Calculated properties

| crystal | symmetry | system | method | CBM effective mass [m₀] |
|---|---|---|---|---|
| GeSiO4 | P2_1/c | -1.5% axial strain in the [001] direction | DFT (PBEsol) | 0.36 |